DFT results

Task: estimate the r²SCAN result for a neutral H interstitial in Au5Al in P-62m (supercell of 36 atoms).
Answer: D(E) averaged from about 0.4 eV below to about 0.4 eV above E_F 0.285 states/eV per atom

Task: estimate the r²SCAN result for La3Pt4Ga4 in Immm.
Answer: D(E) averaged from about 0.4 eV below to about 0.4 eV above E_F 0.673 states/eV per atom and highest zone-center phonon frequency of the computed cell 221.7 cm-1

Q: What does HSE06 give for La4Bi3Te in I4/mmm?
A: The D(E) averaged from about 0.4 eV below to about 0.4 eV above E_F is 0.267 states/eV per atom.

Q: What does HSE06 give for a neutral Cu-on-Al antisite (next to 12 Al) in CuAl7 in P1 (supercell of 32 atoms)?
A: The D(E) averaged from about 0.4 eV below to about 0.4 eV above E_F is 0.285 states/eV per atom.

Q: What does HSE06 give for Ru2GaB in P21/m?
A: The D(E) averaged from about 0.4 eV below to about 0.4 eV above E_F is 0.260 states/eV per atom.

Q: What does PBEsol give for WMoRuCo5 in Amm2?
A: The D(E) averaged from about 0.4 eV below to about 0.4 eV above E_F is 0.911 states/eV per atom.

Task: estimate the N12 result for P substituting for Se (next to 1 Hf and 2 Ti) in a sheet of HfTi2VSe8 (1 in 16).
Answer: D(E) averaged from about 0.4 eV below to about 0.4 eV above E_F 0.540 states/eV per atom, total spin moment m_s of the cell 0.000 μB and largest on-site spin moment 0.000 μB

Task: estimate the PBEsol result for Co5Al in P-62m.
Answer: D(E) averaged from about 0.4 eV below to about 0.4 eV above E_F 1.175 states/eV per atom, spin polarisation in the vicinity of the Fermi level -54.32 % and largest on-site spin moment 1.414 μB

Task: estimate the HSE06 result for Cd incorporated on the Co sublattice (14-fold site) in γ′-Co4N (12.5% Cd substitution) (remark: doubtful: the cell isn't fully relaxed).
Answer: D(E) averaged from about 0.4 eV below to about 0.4 eV above E_F 0.166 states/eV per atom, spin polarisation in the vicinity of the Fermi level -43.07 %, total spin moment m_s of the cell 11.41 μB and largest on-site spin moment 2.042 μB

Q: What does optPBE-vdW give for Sb incorporated on the As sublattice (site 1 of 2) in Hf2As in P31m (on 1 of 9 sublattice sites)?
A: The D(E) averaged from about 0.4 eV below to about 0.4 eV above E_F is 0.719 states/eV per atom.

Q: What does PBEsol give for Sr incorporated on the Bi sublattice (site 2 of 2) in rhombohedral BaBiO3 (on 1 of 8 sublattice sites)?
A: The D(E) averaged from about 0.4 eV below to about 0.4 eV above E_F is 0.100 states/eV per atom.

Q: What does r²SCAN give for A15 V3Ge?
A: The D(E) averaged from about 0.4 eV below to about 0.4 eV above E_F is 1.196 states/eV per atom.

Q: What does HSE06 give for SrNi2Si2 in I4/mmm?
A: The D(E) averaged from about 0.4 eV below to about 0.4 eV above E_F is 0.445 states/eV per atom.

Task: estimate the AM05 result for Ta2AlRh5 in P4/mmm (distant pair).
Answer: D(E) averaged from about 0.4 eV below to about 0.4 eV above E_F 0.371 states/eV per atom

Q: What does PBEsol give for a neutral Al-on-Ti antisite in TiNbCo4Al2 in P-4m2 (supercell of 32 atoms)?
A: The D(E) averaged from about 0.4 eV below to about 0.4 eV above E_F is 0.775 states/eV per atom.

Q: What does GAM give for a neutral vacancy on the B sublattice (6-fold site) in IrB3 in P-6m2 (supercell of 72 atoms)?
A: The D(E) averaged from about 0.4 eV below to about 0.4 eV above E_F is 0.409 states/eV per atom.